Computed values

TiCo4Ge3 (space group I4/mmm), +2.4% biaxial strain in the (001) plane, other dimensions held by PBEsol+DMFT → largest lasting moment of a d shell in the paramagnet 0.412 μB, largest instantaneous moment of a d shell 1.581 μB, mass enhancement of the quasiparticles 1.708
CrRu5 (space group Cmmm) by PBEsol+DMFT → largest lasting moment of a d shell in the paramagnet 0.588 μB, largest instantaneous moment of a d shell 2.143 μB, mass enhancement of the quasiparticles 1.308
Y5CoHg4 (space group P4/mmm) by PBEsol+DMFT → largest lasting moment of a d shell in the paramagnet 0.748 μB, largest instantaneous moment of a d shell 1.602 μB, mass enhancement of the quasiparticles 1.372
Ni2AuSn4 (space group R-3m), at 2.5 GPa by PBEsol+DMFT → largest lasting moment of a d shell in the paramagnet 0.028 μB, largest instantaneous moment of a d shell 0.947 μB, mass enhancement of the quasiparticles 1.102